Computed values

1. tetragonal Ti2IrRhCo2Al2 [P-4m2], iron replacing cobalt (site 1 of 2), 1-in-8 replacement: PBEsol density of states within about 0.4 eV of the Fermi level 0.536 states/eV per atom, spin polarisation near the Fermi level 35.46 %, net spin moment of the cell 6.627 μB, largest spin moment on one atom 0.862 μB
2. triclinic Sc5Ni [P-1]: PBEsol density of states within about 0.4 eV of the Fermi level 1.337 states/eV per atom
3. tetragonal Hf4ZrN4 [I4/m], neutral hafnium-on-zirconium antisite defect, 36-atom supercell: HSE06 density of states within about 0.4 eV of the Fermi level 0.317 states/eV per atom
4. monoclinic HfSi2 [C2/c], lead replacing silicon (next to 6 Hf and 2 Si), 1-in-20 replacement: HSE06 density of states within about 0.4 eV of the Fermi level 0.227 states/eV per atom
5. NbVW [Imma], neutral V vacancy, 36-atom cell: PBEsol density of states within about 0.4 eV of the Fermi level 0.723 states/eV per atom
6. cubic Pt3Bi2Se2 [I213], palladium replacing platinum, 1-in-12 replacement: r2SCAN+SOC density of states within about 0.4 eV of the Fermi level 0.298 states/eV per atom
7. cubic MnPdNi4 [F-43m]: PBEsol density of states within about 0.4 eV of the Fermi level 1.486 states/eV per atom, spin polarisation near the Fermi level -22.33 %, largest spin moment on one atom 3.693 μB
8. monoclinic CoIrPt4Al8 [C2/m]: PBEsol density of states within about 0.4 eV of the Fermi level 0.202 states/eV per atom, energy of mixing from CoPt2Al4 and IrPt2Al4 in the R-3m structure 2.986 meV/atom
9. tetragonal Ti2Pd9Al [P4/mmm], zinc replacing aluminum, 1-in-4 replacement: PBEsol density of states within about 0.4 eV of the Fermi level 0.520 states/eV per atom
10. CaIrO3 [P6322], V substituting for Ir, 1 in 6: PBEsol density of states within about 0.4 eV of the Fermi level 0.412 states/eV per atom
11. hexagonal ordered LaNiGe0.5Si0.5 [P-6m2], neutral nickel-site vacancy (next to 3 Ge), 24-atom supercell: PBEsol density of states within about 0.4 eV of the Fermi level 0.899 states/eV per atom
12. Nb4GaC2 [R-3m], neutral Nb vacancy (site 2 of 2), 28-atom cell: TM density of states within about 0.4 eV of the Fermi level 0.452 states/eV per atom
13. cubic Pt7Cu [Fm-3m], nickel replacing copper, 1-in-4 replacement: vdW-DF-cx density of states within about 0.4 eV of the Fermi level 1.285 states/eV per atom, spin polarisation near the Fermi level -8.70 %, largest spin moment on one atom 0.906 μB
14. tetragonal MgSc2Ru4Al [P4/mmm], neutral scandium-on-magnesium antisite defect, 32-atom supercell: optB88-vdW density of states within about 0.4 eV of the Fermi level 0.945 states/eV per atom
15. orthorhombic ordered HfSTe0.5Se0.5 [Imm2]: MS1 density of states within about 0.4 eV of the Fermi level 0.085 states/eV per atom
16. trigonal TaW3Se5Te3 [P3m1], arsenic replacing selenium (site 1 of 5), 1-in-15 replacement: HSE06 density of states within about 0.4 eV of the Fermi level 0.272 states/eV per atom
17. tetragonal CuCr5Se8 [I-4m2], zinc replacing chromium (4-fold site), 1-in-10 replacement: HISS density of states within about 0.4 eV of the Fermi level 0.184 states/eV per atom, spin polarisation near the Fermi level 61.54 %, net spin moment of the cell 26.03 μB, largest spin moment on one atom 3.522 μB
18. tetragonal NbMo2Pt [P42/mmc], iron replacing molybdenum, 1-in-16 replacement: HSE06 density of states within about 0.4 eV of the Fermi level 0.759 states/eV per atom, spin polarisation near the Fermi level -0.30 %, net spin moment of the cell 1.856 μB, largest spin moment on one atom 3.358 μB
19. monoclinic TiNi2ZnAl4 [C2/m]: SG4 density of states within about 0.4 eV of the Fermi level 0.424 states/eV per atom
20. Cr3Si-type V3Ni, molybdenum replacing vanadium, 1-in-24 replacement: HISS density of states within about 0.4 eV of the Fermi level 0.746 states/eV per atom
21. TaRuPtPd [Pmmm]: r2SCAN+D3(BJ)-ATM density of states within about 0.4 eV of the Fermi level 0.556 states/eV per atom
22. hexagonal ScPdSn [P-62c], neutral palladium-site vacancy (10-fold site), 36-atom supercell: r2SCAN density of states within about 0.4 eV of the Fermi level 0.393 states/eV per atom
23. orthorhombic ordered MoIn0.5Ga0.5O4 [Imm2]: r2SCAN density of states within about 0.4 eV of the Fermi level 0.238 states/eV per atom, spin polarisation near the Fermi level 79.33 %, largest spin moment on one atom 1.235 μB, energy of mixing from MoGaO4 and MoInO4 in the I41md structure 13.96 meV/atom
24. monoclinic SrCa2Cu2 [Cc]: vdW-DF2 density of states within about 0.4 eV of the Fermi level 0.673 states/eV per atom